Simulation summary

crystal	system	theory	remark	result
clean Si(100)-p(2×2) with buckled dimers	reaction SiH3Me → SiH2Me* + H* (SiH3Me = methylsilane), 1.18 nm² cell	r2SCAN+rVV10	this method missed its lab check on barriers; a lower path may exist	ETS − EIS, with the adsorbed state as initial state (IS) 0.29 eV; ETS − E(separated reactants) -0.32 eV
α-cristobalite SiO₂(101) with single silanols (one OH per surface Si) at 4.9 per nm²	reaction O-SiH2(NHtBu)* + H → O-SiH2* + tBuNH2 (ligand's removal by a hydrogen atom; following O-H* + SiH2(NHtBu)2 → O-SiH2(NHtBu)* + tBuNH2; the grafted Si is bonded to one O of the surface), 1.63 nm² cell	RPBE//r2SCAN+rVV10	not checked against measurements; the saddle covers only part of the step	surface reaction barrier from the adsorbed reactant, E_act 0.05 eV; saddle-point energy relative to the separated reactants 0.14 eV; barrier for the back reaction of the adsorbed products -0.03 eV; overall barrier height, largest energy difference between any state and a later, higher one, counting desorption 0.17 eV